Calculated properties

Formula & Space group & System & Method & Total magnetization of the cell [Bohr magnetons] & Maximum spin magnetic moment on a single atom [Bohr magnetons] \\
\hline
BaBe3O4 & P-62c & F substituting for O (5-fold site), 1 in 32 & PBE & 1 & 0.030 \\